DFT results

Within r2SCAN+rVV10, a top Al atom (originally bonded to 3 O and 3 F) carrying 2 OH (the surface has 2 F fewer) on fluorinated α-Al2O3(0001), with 15.3 F per nm² (1.37 nm² cell) is found to have a Bader charge of the Al atom of 2.61 e, a total Bader charge of the ligands of -1.69 e, an outward displacement of the Al atom of 0.05 Å, a length of the Al atom's shortest bond to the surface of 1.77 Å and a number of the Al atom's remaining bonds to the surface of 4.